Calculated properties

pristine palladium (111) substrate, surface Pd atom (bonded to 9 Pd, and to O of the adsorbate; 0.1 Å above the adsorbate-free surface's top heavy atom) beside intact adsorbed HCOOH, at a coverage of 0.95/nm² by RPBE ΔSCF on r²SCAN+rVV10 geometries → Pd 3d5/2 BE (vs. E$_{F}$, one-point calibration to experiment) 335.02 eV, Pd 3d5/2 CLS relative to the substrate component -0.06 eV